Computed values

- Ni₂PtPdSi₄ in P1: r2SCAN density of states N(E) averaged over approximately EF ± 0.4 eV 0.295 states/eV per atom
- V6TeSe in R-3: PBEsol density of states N(E) averaged over approximately EF ± 0.4 eV 0.630 states/eV per atom
- TaSeS in P-3m1: rev-vdW-DF2 density of states N(E) averaged over approximately EF ± 0.4 eV 0.487 states/eV per atom
- CdAu₂GeTe₄ in Amm2: vdW-DF2 density of states N(E) averaged over approximately EF ± 0.4 eV 0.454 states/eV per atom
- Al₂ScB₅N₈ in P3m1: r2SCAN+D3(BJ)-ATM density of states N(E) averaged over approximately EF ± 0.4 eV 0.088 states/eV per atom
- Sn₃Hf₂Te₁₀ in P-3m1, (0001) plane strained biaxially by -2%: MVS density of states N(E) averaged over approximately EF ± 0.4 eV 0.146 states/eV per atom
- Pd₂MoTi₃ in P-3m1, under an applied pressure of 16 GPa: PBEsol density of states N(E) averaged over approximately EF ± 0.4 eV 0.936 states/eV per atom
- ZrTaV4 in Pmma: MS-B86bl density of states N(E) averaged over approximately EF ± 0.4 eV 1.430 states/eV per atom
- Al₉NiRu₂Ti₄ in P4mm, under uniaxial strain of +3% in the [001] direction: rMS-RPBEl density of states N(E) averaged over approximately EF ± 0.4 eV 0.662 states/eV per atom
- AlZnRhIr in P4₂/mmc: mTASK (remark: doubtful) density of states N(E) averaged over approximately EF ± 0.4 eV 0.271 states/eV per atom
- CdCu7O8 in P3m1: r2SCAN density of states N(E) averaged over approximately EF ± 0.4 eV 1.037 states/eV per atom
- MnGaCu₂Se₄ in Fmm2: SOGGA11 density of states N(E) averaged over approximately EF ± 0.4 eV 0.363 states/eV per atom, spin polarization near EF 66.04 %, largest on-site spin moment 3.858 Bohr magnetons
- D024 Pd₃Zr in P6₃/mmc: PBEsol+SOC density of states N(E) averaged over approximately EF ± 0.4 eV 0.195 states/eV per atom
- NiCuIr₄W₂ in P4/nmm: LDA density of states N(E) averaged over approximately EF ± 0.4 eV 0.687 states/eV per atom
- Ni₄Co₁₅Fe in P4/mmm, under an applied pressure of 7.5 GPa: r2SCAN density of states N(E) averaged over approximately EF ± 0.4 eV 0.857 states/eV per atom, spin polarization near EF -69.04 %, largest on-site spin moment 2.784 Bohr magnetons
- C14 Laves phase Cr₂Ti: rev-vdW-DF2 density of states N(E) averaged over approximately EF ± 0.4 eV 0.814 states/eV per atom
- triclinic WCuO₄, (001) plane strained biaxially by +1.2%: MS-PBEl density of states N(E) averaged over approximately EF ± 0.4 eV 0.349 states/eV per atom
- W₃ReS₄Se₄ in Imm2: r2SCAN+SOC density of states N(E) averaged over approximately EF ± 0.4 eV 0.196 states/eV per atom
- Pb₄Mn in Fmmm, (001) plane strained biaxially by +1%: PBEsol (remark: not the ground state; doubtful: the average over energy may be far from the value at the Fermi level itself, and can even change the other way) density of states N(E) averaged over approximately EF ± 0.4 eV 0.662 states/eV per atom
- Y₄BSeS₂ in Imma, Imma configuration, 62% heteroatomic pairs: r2SCAN+SOC density of states N(E) averaged over approximately EF ± 0.4 eV 0.309 states/eV per atom
- Ag₃Ba₂YO₆ in P4/mmm: optB88-vdW density of states N(E) averaged over approximately EF ± 0.4 eV 0.115 states/eV per atom
- Mg₃Au₈ in C2/m: TM density of states N(E) averaged over approximately EF ± 0.4 eV 0.270 states/eV per atom
- orthorhombic Al₆Mn, under +1.2% shear between [001] and [100]: r2SCAN density of states N(E) averaged over approximately EF ± 0.4 eV 0.313 states/eV per atom, E_strain 0.435 meV per atom, shear stress τ 0.775 GPa
- Al₂P₄N₃As₃ in Amm2: r2SCAN+D3(BJ) (remark: doubtful) density of states N(E) averaged over approximately EF ± 0.4 eV 0.219 states/eV per atom